r2SCAN+rVV10 run on hydroxylated α-Al2O3(0001), with 15.3 bridging OH per nm², reaction O-H* + AlMe3 → O-AlMe2* + CH4 (first ligand exchange), 1.37 nm² cell (remark: not checked against measurements) finished: adsorption energy before reaction (negative if bound) = -1.72 eV, reaction energy (from the separated reactants to the separated products) = -2.54 eV, reaction energy (from the separated reactants to the adsorbed products, before desorption) = -2.77 eV, desorption energy of the gaseous product = 0.23 eV
r2SCAN on HSE06 geometries run on sinoite (disilicon dinitride oxide), oxygen divacancy (V_O–V_O), charge -1, spin 1/2, about Cs symmetry, nucleus: N with 3 Si at 1.72 to 1.80 Å, 4.36 Å from the atom with the most spin, mean of 2 alike finished: quadrupole coupling eQVzz/h of ¹⁴N = -2.15 MHz, net spin on the atom (in its Voronoi cell) = 0.026 electrons
LAK run on AuGa [Pnma], r2SCAN structure, axes b < a < c finished: mean Fermi velocity = 11.5 ×10⁵ m/s
r²SCAN run on amorphous In-Ga-Zn-O (In:Ga:Zn = 2:1:3), O atom (bonded to 2 In and 2 Zn at 1.97 to 2.23 Å), defect-free, quenched sample 2 (remark: such values missed their lab check; a learned potential made the glass) finished: quadrupole coupling C_Q of ¹⁷O = 5.68 MHz, field-gradient asymmetry η = 0.19
transition-state theory on HSE06-D3(BJ)//r2SCAN+rVV10 run on otherwise clean GaAs(110) surface, reaction AsH3(g) + CH3* → AsH2* + CH4(g) (exchange with a surface group; the molecule's H atom bonds to the surface group's C atom, and the rest of the molecule stays on the surface) at a surface Ga atom, a neighbouring As bears H, 1.35 nm² cell (remark: not checked against measurements; the barrier may be largely the molecule's release from another site) finished: log10 of the rate of crossing the barrier in s⁻¹ (from the gas at 1 Torr, per free site, 400 °C) = -5.2, log10 of the rate of crossing the barrier in s⁻¹ (from the gas at 1 Torr, per free site, 550 °C) = -3.9, log10 of the rate of crossing the barrier in s⁻¹ (from the gas at 1 Torr, per free site, 700 °C) = -2.9, log10 of the rate constant of crossing the barrier in s⁻¹ (from the adsorbed state, 400 °C) = -1.4, log10 of the rate constant of crossing the barrier in s⁻¹ (from the adsorbed state, 550 °C) = 1.0, log10 of the rate constant of crossing the barrier in s⁻¹ (from the adsorbed state, 700 °C) = 2.7
HSE run on silicon (Si), vacancy–F defect pair (V_Si–F_i), charge 0, spin 1/2, about Cs symmetry, nucleus: Si with 4 Si at 2.34 to 2.37 Å, 6.06 Å from the atom with the most spin, mean of 2 alike (remark: the isotropic part lacks core polarization) finished: principal ²⁹Si hyperfine value (smallest in size) = -11.6 MHz, principal ²⁹Si hyperfine value (middle in size) = -11.7 MHz, principal ²⁹Si hyperfine value (largest in size) = -18.1 MHz
r²SCAN run on am-InGaZnO4, O atom (bonded to 2 In and 1 Zn; 2.78 Å from the defect) at interstitial H (charge -1; as H on metal; nearest metals Ga at 1.6 Å, Zn at 1.7 Å, In at 2.9 Å, Zn at 3.0 Å and Zn at 3.5 Å) (remark: such values missed their lab check; a learned potential made the glass; usually not the lowest form at this charge; includes a lasting rearrangement of the glass) finished: quadrupole coupling C_Q of ¹⁷O = 5.50 MHz, field-gradient asymmetry η = 0.56
r²SCAN run on β polymorph of Ga2O3 (C2/m) with 6.3×10²⁰ aluminum atoms per cm³ in place of 1.67% of its gallium atoms, periodic array of neutral dopants, site beside 6 O, at the undoped r2SCAN lattice, site symmetry m, no spin-orbit coupling (remark: not checked against measurements; another form is close in energy, and other methods may prefer it) finished: number of free carriers per dopant in the host's bands = 0.00